At the B3LYP-D4/C-PCM with no outer waters level, [Cu(C2H3O2)2]⁻ in aqueous solution (linear, singlet, ligand bound by 2 carboxyl O; ligand, in any protonation state: acetate) shows a bond length from Cu to the ligand's carboxyl O of 1.879 Å.